Calculated properties

Al2PAs (R3m) (+1.5% biaxial strain in the (0001) plane) was studied in GGA-PBEsol, where its energy relative to the unstrained cell equals 5.059 meV/atom and its mean in-plane stress, positive in tension equals 2.470 GPa.
rhombohedral MgTiN2 (R-3m, no. 166) (under biaxial strain of +3% in the (0001) plane) was studied in r²SCAN, where its energy relative to the unstrained cell equals 29.30 meV/atom and its mean in-plane stress, positive in tension equals 15.50 GPa.